formula; symmetry; system; method; intraband plasma energy ħω_p [eV]
YPd2Tl; Fm-3m; -; r²SCAN, from the optical spectrum; 6.08
OsIrBeB2; P4/nmm; wavelength: 633, thickness: 10; r²SCAN, from the optical spectrum; 5.03
HfN6; P63/m; -; r²SCAN, from the optical spectrum; 2.07
BaPdAl3; I4mm; wavelength: 633, thickness: 10; PBEsol, from the optical spectrum; 4.75
BaSb3; C2/m, #12; -; r²SCAN+rVV10, from the optical spectrum; 1.67
BiInLi2; Fm-3m, #225; -; r²SCAN+rVV10, from the optical spectrum; 1.70
NiAs-type rhodium monotelluride; -; -; r²SCAN, from the optical spectrum; 5.71
Au4Zn3Al5; P-42m; -; r²SCAN, from the optical spectrum; 7.14
AlGa3Pt2; Pn-3m, #224; -; r²SCAN+rVV10, from the optical spectrum; 8.03
BiMgLi2; Fm-3m, #225; -; r²SCAN+rVV10, from the optical spectrum; 6.02
AlPd3; Cmcm, #63; wavelength: 532, thickness: 10; PBEsol, from the optical spectrum; 5.02
Bi2Sr2IBr; P4/nmm, #129; -; r²SCAN, from the optical spectrum; 5.14
TaRaO3; Pm-3m, #221; -; r²SCAN, from the optical spectrum; 4.76
PtMg2Li2; R-3m, #166; -; r²SCAN+rVV10, from the optical spectrum; 5.72
Ni4YB; P6/mmm, #191; -; r²SCAN, from the optical spectrum; 3.65
ThAsSe; P4/nmm; -; r²SCAN+rVV10, from the optical spectrum; 5.04
Zr4N5; C2/m; -; r²SCAN+rVV10, from the optical spectrum; 2.80
Pt2Si3; P63/mmc, #194; -; r²SCAN, from the optical spectrum; 6.06
Ba7Ir12B12; R-3m; -; r²SCAN, from the optical spectrum; 1.64
VAg2O4; I-42m, #121; -; r²SCAN+rVV10, from the optical spectrum; 2.18
SnCuLi; P63/mmc, #194; wavelength: 250, thickness: 10; PBEsol, from the optical spectrum; 6.47
Cu3AcCa2O6; C2/m, #12; -; r²SCAN+rVV10, from the optical spectrum; 3.76
K4HCl2; R-3m, #166; -; r²SCAN+rVV10, from the optical spectrum; 1.87
Sn4TlBa; P6/mmm, #191; -; r²SCAN+rVV10, from the optical spectrum; 5.70
Lu4S5; I4/m; -; r²SCAN, from the optical spectrum; 4.35
ZrBCl; P-3m1, #164; -; r²SCAN, from the optical spectrum; 3.50
Pd2MgNaSb2; P-4m2, #115; -; r²SCAN, from the optical spectrum; 5.91
CdAu2Pd; P4/mmm, #123; wavelength: 633, thickness: 10; r²SCAN, from the optical spectrum; 6.19
Al2IrMg; Cmcm, #63; wavelength: 532, thickness: 10; PBEsol, from the optical spectrum; 5.34
AlPt2Ca2; C2/c, #15; -; r²SCAN, from the optical spectrum; 2.64
Nb3BaO6; P-62m, #189; -; r²SCAN+rVV10, from the optical spectrum; 1.91
SrGaSn; P63/mmc; wavelength: 633, thickness: 10; r²SCAN+rVV10, from the optical spectrum; 1.89